{"compound": "gaseous BCl(NMe2)", "system": "name: chloro(dimethylamido)boron", "method": "binary-encounter-Bethe (BEB) theory on G0W0 levels//ωB97X-D3(BJ)", "remark": "not checked against measurements", "total cross section for ionization by electron impact at 10 eV [Å²]": 0.224, "total cross section for ionization by electron impact at 12 eV [Å²]": 0.691, "total cross section for ionization by electron impact at 15 eV [Å²]": 1.98, "total cross section for ionization by electron impact at 20 eV [Å²]": 5.00, "total cross section for ionization by electron impact at 30 eV [Å²]": 9.36, "total cross section for ionization by electron impact at 50 eV [Å²]": 12.9}
{"compound": "HfO2 (polar orthorhombic Pca2₁) doped with Sc on 12.5% of the cation sublattice and charge-balanced by vacancies on 3.12% of O sites", "system": "biaxially strained (-2%) (001) film, single Hf28Sc4O62 SQS, coherent polarization reversal, O-crossing path through Pbcm (cation planes traversed)", "method": "HSE06 on r²SCAN+rVV10 geometries", "remark": "includes an atom's hop to another site", "theoretical band-gap energy (at the transition state) [eV]": 5.09}
{"compound": "second transition state in the aqueous oxidation of the Si-H bond of SiH(NH2)2-H (a cluster model of hydrogen-rich nitride or polysilazane) by peracetic acid", "system": "3 further explicit waters, etchant at 1 mol/L, multistep oxidation; at this point: H-O forms, Si-H breaks and O-O breaks", "method": "ωB97M-V/SMD//B3LYP-D4", "WBI of the Si–H bond to the leaving group": 0.57, "intrinsic atomic orbital partial charge on the central silicon atom [e]": 1.35, "intrinsic atomic orbital (IAO) charge of the departing hydrogen [e]": -0.15}
{"compound": "Si27C18O45H54 model of porous organosilicate glass (SiCOH) with two methyls for every three silicon atoms", "system": "reaction Si-CH3 + CH3OH → Si-OCH3 + CH4 of one molecule with one Si-CH3 bond, single typical site: bond length 1.83 Å, Si under attack with 3 O and 1 C neighbors, departing C with 3 H and 1 Si neighbors and angles to the bond of 110°, 110° and 112°", "method": "r²SCAN on r²SCAN+rVV10 geometries", "remark": "the same calculation in r2SCAN+rVV10 missed its lab check on reaction energies; the glass is a bond-switching model", "final-state energy relative to the free reactant molecule and pristine glass (by-product in the gas phase, negative if exoergic) [eV]": -1.17}